crystal; symmetry; system; theory; remark; result
monoclinic HfO2; P21/c; interstitial Ag, charge 0, spin 1/2, about C1 symmetry, nucleus: Ag with 3 O at 2.13 to 2.32 Å and 4 Hf at 2.57 to 2.83 Å, part of the defect and with the most spin; HSE06; this charge is never the stable one; "Voronoi atomic spin population ρ 0.222 electrons; net s-electron spin within the atom's projector augmented-wave sphere 0.073 electrons; spin-up minus spin-down p occupation in the atom's PAW sphere 0.016 electrons; d contribution to the site's PAW-sphere spin magnetisation -0.010 electrons; N_f↑ − N_f↓ in the atom's PAW sphere 0.001 electrons"
wurtzite GaN; P63mc; F on N's site next to Mn on Ga's site, charge -1, spin 5/2, about C1 symmetry, nucleus: N with 3 Ga at 1.89 to 1.92 Å and 1 Mn at 2.09 Å, 2.09 Å from the atom with the most spin; HSE06; -; "principal component of A(¹⁴N) with the smallest absolute value 1.37 MHz; nitrogen-14 hyperfine interaction tensor eigenvalue with the middle absolute value 1.56 MHz; ¹⁴N hyperfine A-tensor eigenvalue with the largest absolute value 2.77 MHz; core-polarization contribution to the ¹⁴N isotropic hyperfine coupling constant -0.35 MHz"
fluorinated wz-ZnO(10-10), 11.9 F nm⁻²; -; ligand transfer F* + Zn(acac)2 → acac* + ZnF(acac), which hands acac to a top Zn atom (originally bonded to 4 F and 1 O), simulation cell with a 1.34 nm² cross-section parallel to the surface; r²SCAN+rVV10; "this method missed its lab check on barriers; a higher saddle may lie on the way; a lower path may exist; a more strongly bound state lies off this path; the saddle may be that of another motion; the surface is metastable, as it has a lower form"; overall energy barrier, desorption included (largest energy rise from any state to any later state) 2.21 eV
third transition state in the aqueous cleavage of the B-N bond of B(NH2)2-NHB(NH2)2 (a cluster model of boron nitride) by OH⁻; -; "3 further explicit waters, etchant at 1 mol/L, associative path; at this point: B-N breaks"; ωB97M-V/SMD//B3LYP-D4; -; "Wiberg bond order (WBO) of the boron–nitrogen bond to the leaving group 0.28; q_IAO(central B) 0.79 e; intrinsic atomic orbital (IAO) charge of the departing nitrogen -0.78 e"
3C-carborundum; -; Mo dopant on a Si site (Mo_{Si}), N↑ − N↓ equivalent to 1 μB at q = +1 and 2 μB at q = 0; DD-r²SCAN; such barriers missed their lab check, and real ones can be far lower; "classical electron-capture energy barrier from the crossing of the configuration-coordinate curves, initial charge +1 0.72 eV; Marcus activation energy for electron capture by the defect in charge state +1 0.68 eV; ΔE_b for h⁺ capture (Marcus), initial charge state 0 0.73 eV"
amorphous indium gallium zinc oxide with an atomic ratio of In:Ga:Zn = 1:3:6; -; "Zn atom (bonded to 5 O; 3.63 Å from the defect) at interstitial H (charge -1; as H on metal; nearest metals Zn at 1.7 Å, Ga at 1.7 Å, Zn at 2.5 Å, Zn at 2.9 Å and Zn at 3.1 Å)"; r2SCAN; "not checked against measurements; a learned potential made the glass; usually not the lowest form at this charge; without the cell's charged background, about 0.2 eV higher per unit of positive charge; with the core hole its sign may differ"; "initial-state Zn 1s core-level binding energy shift relative to the Zn average in the defect-free film -0.06 eV; initial-state Zn 1s core-level binding energy shift relative to the same atom in the defect-free structure -0.03 eV"
gaseous CH4; -; name: methane; G0W0@ωB97X-D3(BJ)//ωB97X-D3(BJ); not checked against measurements; binding energy of occupied level 2, counted from the highest, with levels of like energy grouped 23.2 eV
C2H5 adsorbates on θ-CuAl2(101) with Al/Cu termination; -; 1.41 nm² of surface per periodic cell; RPBE//rev-vdW-DF2; "not checked against measurements; the surface itself rearranges; at best metastable in rev-vdW-DF2; may be far too high, as forms that rebuild the surface were set aside"; "mean energy of formation per adsorbate from CH4(g) and H2(g) at 9.2 per nm² 2.74 eV; mean energy of formation per adsorbate from CH4(g) and H2(g) at 9.9 per nm² 2.94 eV"
bixbyite yttrium sesquioxide; -; Zr–O defect pair (Zr_{Y}–O_{i}), charge -1, C1 symmetry, atom: the defect's O, with 1 Zr, 3 Y and 6 O as neighbours; r2SCAN; -; "on-site force constant along the stiffest axis (all other atoms fixed) 17.9 eV/Å²; intermediate principal value of the onsite force-constant tensor Φ_ii (all other atoms clamped) 14.6 eV/Å²; on-site IFC (softest axis, other atoms fixed) 10.3 eV/Å²"
gas-phase dissociative electron attachment e⁻ + BCl2(dmae) → BCl(dmae) + Cl⁻; -; dmae: 2-dimethylaminoethoxo; CCSD(T)//ωB97X-D3(BJ); not checked against measurements; thermodynamic energy threshold E_thr at 0 K 1.63 eV
m-zirconium(IV) oxide; -; Ga–La defect pair (Ga_{Zr}–La_{Zr}), charge -1, spin 1/2, about C1 symmetry, nucleus: O with 1 O at 2.12 Å and 3 Zr at 2.14 to 2.18 Å, with the most spin; HSE06; this charge is never the stable one; spin-up minus spin-down p occupation in the atom's PAW sphere 0.433 electrons
Os; P63/mmc; Os vacancy at the I2 stacking fault on (0001); r2SCAN; "not checked against measurements; the reference site may not be converged"; E_seg at the site nearest the fault plane, negative for binding -0.325 eV
initially bare α-Al2O3(1-102), after replacing 1.6 O per nm² by S; -; reaction O(surface) + H2S(g) → S(surface) + H2O(g), 1.22 nm² cell; HSE06//r²SCAN+rVV10; not checked against measurements; "avg. reaction energy, zero to current coverage 0.58 eV; mean energy of reaction for raising the coverage from 0.8 per nm² to this value 0.60 eV"
gaseous Ru(vtms)(CO)4; -; name: tetracarbonyl(vinyltrimethylsilane)ruthenium; binary-encounter-Bethe (BEB) theory on G0W0 levels//ωB97X-D3(BJ); not checked against measurements; "total ionization cross section at an incident electron energy of 10 eV 0.582 Å²; total ionization cross section at an incident electron energy of 12 eV 2.12 Å²; total ionization cross section at an incident electron energy of 15 eV 5.22 Å²; total ionization cross section at an incident electron energy of 20 eV 12.8 Å²; total ionization cross section at an incident electron energy of 30 eV 24.4 Å²; total ionization cross section at an incident electron energy of 50 eV 33.9 Å²"
c-boron monoarsenide; -; Ge interstitial (Ge_{i}), at the energy minimum of the migration path; PBEsol; not checked against measurements; relaxation volume of the defect with charge 0 29.9 Å3
2H-aluminium nitride; -; B–H defect pair (B_{Al}–H_{i}), net spin moment: 1 μB for charge 0, 0 μB for charge -1, metastable defect configuration for charge 0; HISS; "one charge is never the lowest (negative U); such values missed their lab check"; "emission FWHM at 0 K for electron capture in charge state 0 0.62 eV; emission linewidth at 0 K for hole capture by the -1 charge state 0.61 eV"
the reaction Ir(C2H4)2(acac)* + O* → Ir(C2H4)2* + CH3C(O)2CHC(CH3)O* on Ir(100); -; acac: acetylacetonate; RPBE//rev-vdW-DF2; "this method puts whole depositions too far uphill; a bond is so stretched that an adsorbate may be little more than its pieces"; reaction energy for separately adsorbed reactants and products -0.82 eV
C; Fd-3m; interstitial B, net spin 0 μB at charge +1 and 1 μB at charge 0, in a metastable form at charge +1; HISS; such values missed their lab check; "emission FWHM at 0 K for electron capture in charge state +1 0.21 eV; emission linewidth at 0 K for hole capture by the 0 charge state 0.30 eV"
diamond cubic Si; Fd-3m; As on Si's site next to interstitial N, net spin 0 μB at charge +2 and 1 μB at charge +1; r2SCAN; "one charge is never the lowest (negative U); the pair isn't bound at some charges; one charge would lose its carrier to a band; such values missed their lab check"; "Franck–Condon shift d_FC in charge state +2, from the geometry of charge state +1 0.12 eV; HR factor, q = +2, starting at the q = +1 geometry 5.3; ħω_eff, charge state q = +2, along the +2/+1 configuration coordinate 23 meV; Franck–Condon shift d_FC in charge state +1, from the geometry of charge state +2 0.09 eV; HR factor, q = +1, starting at the q = +2 geometry 3.8; ħω_eff, charge state q = +1, along the +2/+1 configuration coordinate 25 meV"
GeS2 glass; -; one CH4 molecule, at rest in the deepest energy well of a single cell, centered 3.13 Å from the closest atom of the undisturbed matrix, with a closest contact of 2.91 Å between H and S; r²SCAN+rVV10; a learned potential made the glass; "13th highest harmonic frequency from the guest-only partial Hessian 120 cm-1; 14th highest harmonic frequency from the guest-only partial Hessian 110 cm-1; 15th highest harmonic frequency from the guest-only partial Hessian 100 cm-1"
(101) face of α-cristobalite (SiO2) bearing 4.9 single silanols (≡Si–OH) per square nanometre; -; "reaction O-Ta(NMe2)2(OH)2* + H2O → O-Ta(NMe2)(OH)3* + HNMe2 (co-reactant's ligand exchange; following O-H* + Ta(NMe2)5 → O-Ta(NMe2)4* + HNMe2 and then O-Ta(NMe2)4* + H2O → O-Ta(NMe2)3(OH)* + HNMe2 and then O-Ta(NMe2)3(OH)* + H2O → O-Ta(NMe2)2(OH)2* + HNMe2; the grafted Ta is bonded to one O and one OH of the surface), calculated in a cell of 1.63 square nanometers"; HSE06-D3(BJ)//r²SCAN+rVV10; -; E_LUMO of the reacted slab vs. vacuum (any gas-phase product removed) -1.90 eV
wurtzite Al0.67Sc0.33N(0001) thin-film capacitor with its top and bottom Mo(110) electrodes shorted together; -; 8 cation planes thick, ordered alloy with zigzag chains of the rarer cation, bcc Mo strained to fit the film, single domain, with In in place of all the outermost cations at its top interface; PBEsol on r²SCAN+rVV10 geometries; "not checked against measurements; an interface reacted"; "polarisation-induced change in mean electron barrier Δφ_n (both interfaces, up state minus down state) -0.38 eV; net energy change on reversing the polarization from down to up -0.46 J/m^2"
HCl* → Cl* + H*, RhAl(110), Al/Rh-terminated, 6.9 Cl·nm⁻² pre-adsorbed; -; 1.01 nm² of surface per periodic cell; harmonic transition-state theory on RPBE//rev-vdW-DF2; -; log10 of the reverse reaction rate per site in s⁻¹ at unit coverages and 300 °C 4.2
magnesium aluminium oxide spinel; Fd-3m; Zn dopant on a Mg site (Zn_{Mg}); r²SCAN with HSE06 band edges; -; only stable charge state q 0.00 e